Within r2SCAN+rVV10, the reaction [C4H9S]* + MoO2Cl2 → Cl* + [C4H9S]MoO2Cl at a full inhibitor layer of butanethiol (bound by BuSH → C4H9S* + ½ H2; 6.1 per nm²), less one molecule per cell, on clean (111) facet of Cu (A = 1.48 nm² per cell) (remark: not checked against measurements) is found to have a reaction energy (from the separated reactants to the adsorbed products) of -0.96 eV and a reaction energy (from the separated reactants to the separated products) of 0.50 eV.
heavily Ti-doped ZnO (P6₃mc) at a doping level of 8.8×10²⁰ cm⁻³ (2.08% of Zn replaced) (neutral dopants on a regular lattice, r2SCAN cell of the dopant-free crystal, SOC off) was studied in LAK on r2SCAN geometries (remark: not checked against measurements), where its mean energy of the second-lowest Ti d level in the conduction band (above the valence band edge) equals 4.06 eV, its bottom of the second-lowest Ti d level in the conduction band (above the valence band edge) equals 3.79 eV, its top of the second-lowest Ti d level in the conduction band (above the valence band edge) equals 4.34 eV, its filling of the second-lowest Ti d level in the conduction band equals 0.0 % and its share on Ti of the second-lowest Ti d level in the conduction band equals 53 %.
a freestanding (110)-oriented tetragonal ZrO₂ (P42/nmc) thin film with a thickness of 6 cation layers (Miller indices referred to a 3.6 × 3.6 × 5.2 Å cell, 2 HF adsorbed per 26 Å² surface cell on each side) was studied in one-shot HSE06 on r2SCAN+rVV10 orbitals and geometries (remark: not checked against measurements; sensitive to the arrangement of H; the k-mesh can miss a band edge), where its electron affinity (from the bulk band edge, mean of both faces) equals 2.51 eV.
Within ωB97M-V/SMD//B3LYP-D4, the aqueous cleavage of the Zn-O bond of Zn(OH)(H2O)2-OZn(OH)(H2O)2 (a cluster model of an oxide of In, Ga, Zn or Sn, such as IGZO or ITO) by two HF (3 further explicit waters, etchant at 1 mol/L, its parts already together, a path on which the metal first binds the new group) (remark: this method missed its lab check; includes the metal's uptake of water; the metal may hold too few waters; forms with a further bridge, which can be much lower, were left out) is found to have a Gibbs energy of the reactant complex relative to the separated reactants (25 °C) of -58.3 kJ/mol, a Gibbs energy of the first transition state relative to the separated reactants (Zn-F forms, 25 °C) of -48.1 kJ/mol, a Gibbs energy of the first intermediate relative to the separated reactants (with the bond whole and a new group other than water on the metal, 25 °C) of -63.9 kJ/mol, a Gibbs energy of the second transition state relative to the separated reactants (H transfer, 25 °C) of -36.9 kJ/mol, a Gibbs energy of the second intermediate relative to the separated reactants (with the bond whole and a new group other than water on the metal, 25 °C) of -40.4 kJ/mol and a Gibbs energy of the third transition state relative to the separated reactants (Zn-O breaks, 25 °C) of -34.8 kJ/mol.